cubic HfCrRuAl (space group F$\bar{4}$3m), +2.4% biaxial strain in the (111) plane, other dimensions held / DFT-HSE06 / computed band gap 0.32 eV
rhombohedral Ge$_6$HfSe$_8$ (space group R$\bar{3}$) / r²SCAN+rVV10 / formation energy -0.41 eV per atom
monoclinic Hf$_2$TiO (space group Cc), on the lattice of Hf2ZrO / DFT-r2SCAN / density of states within about 0.2 eV of the Fermi level 0.399 states/eV per atom / shear modulus (Hill average) 58.41 GPa / Young's modulus (Hill average) 148.8 GPa / Poisson's ratio (Hill average) 0.274 / longitudinal speed of sound in a polycrystal 4.325 km/s / transverse speed of sound in a polycrystal 2.414 km/s
orthorhombic Mg$_{12}$Ag$_2$AlGa (space group Cmmm), +0.5% biaxial strain in the (001) plane / DFT-PBEsol / lattice constant a 6.453 Å / lattice constant b 15.99 Å / lattice constant c 6.360 Å / density 3.056 g/cm³ / mean distance to the nearest neighbour 2.942 Å / shortest distance from Al to its first shell of neighbours 2.896 Å
Hf2ZrVMn2Si4 (space group Cm), +2.4% uniaxial strain along [010], other dimensions held / DFT-r2SCAN / energy relative to the unstrained cell 7.106 meV/atom / uniaxial stress, positive in tension 6.026 GPa
rhombohedral CaPt$_4$O$_8$ (space group R$\bar{3}$m) / DFT (LDA) / density of states within about 0.4 eV of the Fermi level 0.661 states/eV per atom
PdNiInSb (space group P4mm) / DFT-HSE06 / computed band gap 0.00 eV
Ti2Al7 (space group Fmmm) / SevenNet-l3i5 (machine-learned potential) (remark: without LO-TO splitting) / highest zone-center phonon frequency 537 cm⁻¹
monoclinic MgZnSSe (space group P2/m) / DFT-HSE06 (remark: doubtful) / computed band gap 0.37 eV
orthorhombic CsAuHgTe$_2$ (space group Cmme) / MACE-MPA-0 (machine-learned potential) / lowest optical phonon at the zone centre (negative if imaginary) 10.85 cm⁻¹
monoclinic Hg$_4$Se$_3$S (space group Cc) / rev-vdW-DF2 / onset of strong absorption (10 per μm) 1.617 eV / refractive index at 589 nm 4.101 / extinction coefficient at 589 nm 1.387 / refractive index at 193 nm 1.261 / extinction coefficient at 193 nm 1.679
triclinic C$_9$H$_6$FNO$_3$S (space group P$\bar{1}$) / PBEsol+D3 / hole mass (harmonic mean over directions) 3.155 m_e
LuScH2Br4 (space group #189) / MS0 / computed band gap 3.43 eV
Ir2GaB2 (space group I4/mmm) / SCAN (remark: doubtful: it includes the strain energy of another functional's geometry) / formation energy -0.30 eV per atom
tetragonal Sc$_4$TaTiCo$_6$ (space group I4/mmm) / DFT-r2SCAN (remark: doubtful) / density of states within about 0.4 eV of the Fermi level 0.383 states/eV per atom / spin polarisation near the Fermi level 53.58 % / shear modulus (Hill average) 76.56 GPa / Young's modulus (Hill average) 191.3 GPa / elastic constant C11 232.7 GPa / elastic constant C12 82.76 GPa
orthorhombic CdCoF$_5$ (space group Immm) / PBEsol+DMFT / largest lasting moment of a d shell in the paramagnet 3.804 μB / largest instantaneous moment of a d shell 3.827 μB